Calculated properties

Cu2TiTe3 [C2/m] / HSE06 with spin-orbit coupling / computed band gap 0.31 eV
tetragonal manganese palladium boride (Mn2Pd6B) [P4/mmm, tetragonal] / r²SCAN / computed band gap 0.00 eV
RbDyCdSe3 [Cmcm] / DD-RSH-CAM (remark: 4f levels left out) / computed band gap 3.66 eV
CuZn2AlO4 [I-42m] / HSE06 / computed band gap 1.19 eV